Calculated properties

Task: estimate the HSE06+D3(BJ) result for the neutral oxygen vacancy (site 6 of 8) in ordered Cd$_{0.5}$Zn$_{0.5}$Sn$_3$O$_4$ (Pm, No. 6) (32-atom supercell).
Answer: density of states within about 0.4 eV of the Fermi level 0.087 states/eV per atom

Task: estimate the BEEF-vdW result for cadmium replacing gold in BaAuZn$_2$Ge (I4mm, No. 107) (substituted fraction x = 1/5).
Answer: density of states within about 0.4 eV of the Fermi level 0.394 states/eV per atom

Task: estimate the SCAN result for ordered PdBiTe$_{0.25}$Se$_{0.75}$ (R3, No. 146).
Answer: density of states within about 0.4 eV of the Fermi level 0.407 states/eV per atom

Q: What does r2SCAN give for a neutral Lu vacancy (next to 6 Se) in Lu4Se3S (Pm-3m) (32-atom cell)?
A: The density of states within about 0.4 eV of the Fermi level is 0.412 states/eV per atom.